Calculated properties

We ran HSE06+D3 on rhombohedral Ca2TeBr2 [R3m] and found that its ΔEf is -2.11 eV per atom.
When monoclinic SnTi3O8 [C2/m] is calculated with B3LYP, the ΔEf is -2.88 eV per atom.
We ran r2SCAN+rVV10 on rhombohedral BiLi2SbSe2S2 [R-3m] and found that its ΔEf is -0.79 eV per atom.
When ThSiC2 [I-42d] is calculated with DFT-r2SCAN, the ΔEf is -0.13 eV per atom.
When Ba4Au2Sn21 [Fmm2] is calculated with DFT-r2SCAN, the ΔEf is -0.31 eV per atom.
When orthorhombic AgDyBaTe3 [Cmcm] is calculated with r2SCAN+rVV10, the ΔEf is -1.49 eV per atom.
When tetragonal ordered Cd0.8Zn0.2S [I-4] is calculated with r2SCAN+rVV10, the ΔEf is -0.82 eV per atom.
We ran DFT-r2SCAN on rhombohedral TcMo2C [R-3m] and found that its ΔEf is 0.06 eV per atom.
Experiment gives ZrBaO3 (cubic, Pm-3m) a formation enthalpy of -1769 kJ/mol, or -3.6669 eV/atom (298 K). When rhombohedral ZrBaO3 [R-3] (spin-unpolarized) is calculated with r2SCAN+rVV10, the ΔEf is -3.52 eV per atom.
We ran r2SCAN+rVV10 on InBi3 [R-3m] and found that its ΔEf is 0.04 eV per atom.
In the lab, CaO (cubic, Fm-3m) shows a formation enthalpy of -635.5 kJ/mol (293 K). We ran DFT-r2SCAN on hexagonal CaO [P63/mmc] and found that its ΔEf is -3.12 eV per atom.
As measured, MoSrO3 (Pm-3m) has a formation enthalpy of -295.6 kcal/mol (298 K). We ran DFT-r2SCAN on cubic MoSrO3 [Pm-3m] and found that its ΔEf is -2.64 eV per atom.
When tetragonal Ga2MgSiN4 [I-42m] is calculated with DFT-r2SCAN, the ΔEf is -0.98 eV per atom.
When tetragonal NbSiTe [P4/nmm] is calculated with r2SCAN+rVV10, the ΔEf is -0.56 eV per atom.
When hexagonal AlBe4Pt [P-6m2] is calculated with DFT-r2SCAN, the ΔEf is -0.35 eV per atom.
When RbK3Ta4O12 [P4/mmm] is calculated with DFT-r2SCAN, the ΔEf is -2.90 eV per atom.
We ran r2SCAN+rVV10 on triclinic ThGe4S6 [P-1] and found that its ΔEf is -0.72 eV per atom.
When rhombohedral AlGaO3 [R-3] is calculated with DFT-HSE06, the ΔEf is -2.54 eV per atom.
We ran DFT-r2SCAN on orthorhombic Ni2BaP4 and found that its ΔEf is -0.76 eV per atom.
Measurements on GaMg2 (P-62c) find a formation enthalpy of -35.1 kJ/mol (referred to solid Mg and solid Ga). When orthorhombic GaMg2 [Pnnm] is calculated with DFT-r2SCAN, the ΔEf is -0.07 eV per atom.
Experimentally, NbLiO3 (hexagonal, R3c) has a formation enthalpy of -1365.2 kJ/mol, or -2.8299 eV/atom (298 K). We ran DFT-HSE06 on hexagonal NbLiO3 [P63] and found that its ΔEf is -2.59 eV per atom.
We ran r2SCANh on orthorhombic Ga2InN3 [Cmc21] and found that its ΔEf is -0.47 eV per atom.
We ran DFT-r2SCAN on cubic ThFeTe [F-43m] and found that its ΔEf is -0.35 eV per atom.
When Mg2Fe3Si3N8 [P1] is calculated with DFT-r2SCAN, the ΔEf is -0.85 eV per atom.